DFT results

Within DFT-HSE06, substitutional Re on the Hf site in monoclinic hafnia (space group P21/c, monoclinic) (lowest formation energy configuration for each q) (remark: the supercell may bias an open shell's anisotropy; not checked against measurements) is found to have a ∂E^f/∂ε_biax, (001) plane, tensile ε > 0, q = -1, E_F = VBM of 0 meV/% and a linear coefficient of E_f(ε) for uniaxial stress in the [100] direction, ε > 0 in tension, charge state -1, ε_F at the VBM of -58 meV/%. Within DFT-r2SCAN, Zn on Si's site in β-Si3N4 (space group P63/m) (in its lowest form at each charge) (remark: the supercell may bias an open shell's anisotropy; not checked against measurements) is found to have a ∂E^f/∂ε_biax, (001) plane, tensile ε > 0, q = -1, E_F = VBM of -241 meV/%, a dE_f/dε for uniaxial stress ∥ [100] (ε > 0 in tension, q = -1, E_F = E_VBM, min. over orientations) of -101 meV/% and a strain coefficient of the formation energy (tension positive) for uniaxial loading along [100] with free lateral relaxation, most positive over orientations, charge -1, Fermi level at E_V of -22 meV/%. Al on Zn's site next to N on O's site in InGaZnO4 (space group P2/m) (with its cations ordered, in its lowest form at each charge) was studied in DD-r²SCAN (remark: the supercell may bias an open shell's anisotropy; not checked against measurements), where its ∂E^f/∂ε_biax, (001) plane, tensile ε > 0, q = +1, E_F = VBM equals 114 meV/% and its linear coefficient of E_f(ε) for uniaxial stress in the [100] direction, ε > 0 in tension, charge state +1, ε_F at the VBM equals 31 meV/%. Within DFT-HSE06, substitutional Ta on the Ga site in monoclinic gallium(III) oxide (lowest formation energy configuration for each q) (remark: the supercell may bias an open shell's anisotropy; not checked against measurements) is found to have a ∂E^f/∂ε_biax, (001) plane, tensile ε > 0, q = +1, E_F = VBM of -128 meV/% and a linear coefficient of E_f(ε) for uniaxial stress in the [100] direction, ε > 0 in tension, charge state +1, ε_F at the VBM of -3 meV/%.